At the harmonic transition-state theory on RPBE//rev-vdW-DF2 level, the reaction Mo(N(CH3)2)4* → Mo(N(CH3)2)3* + N(CH3)2* on Mo(111) shows a log10(k$_1$/s⁻¹), forward step, T = 200 °C of 12.9, a log10(k$_1$/s⁻¹), forward step, T = 300 °C of 12.9, a log10(k$_1$/s⁻¹), forward step, T = 400 °C of 12.8, a common logarithm of the rate constant of the back reaction in s⁻¹ per site, at 300 °C and unit coverages of -17.1 and a log10 γ at 300 °C, γ = reaction probability per gas-surface collision of -5.5.
At the harmonic transition-state theory on r2SCAN+rVV10//rev-vdW-DF2 level, the reaction Ru(hfac)2(CO)* → Ru(hfac)2* + CO* on Ru(0001) (hfac: hexafluoroacetylacetonate) (remark: the same calculation in rev-vdW-DF2 missed its lab check on barriers; a much lower path may exist) shows a log10(k$_1$/s⁻¹), forward step, T = 200 °C of -6.5, a log10(k$_1$/s⁻¹), forward step, T = 300 °C of -2.7, a log10(k$_1$/s⁻¹), forward step, T = 400 °C of -0.1 and a common logarithm of the rate constant of the back reaction in s⁻¹ per site, at 300 °C and unit coverages of -5.8.